| Crystal | Case | Theory | Remark | Initial-state ΔBE(O 1s) vs. the O mean in the defect-free film [eV] | Initial-state contribution to the O 1s binding energy shift, referenced to the same atom with no defect present [eV] |
|---|---|---|---|---|---|
| a-InGaZnO4 (low density, 4.75 g/cc) | O atom (bonded to 1 Ga and 3 Zn; 2.97 Å from the defect) at an O vacancy (charge +2; the missing O was bonded to 1 In, 1 Ga and 1 Zn; nearest metals In at 2.3 Å, Zn at 2.4 Å, Ga at 2.7 Å, Zn at 2.9 Å and Zn at 3.5 Å) | r²SCAN | not checked against measurements; a learned potential made the glass; includes a lasting rearrangement of the glass; without the cell's charged background, about 0.2 eV higher per unit of positive charge; with the core hole its sign may differ | 0.32 | 0.46 |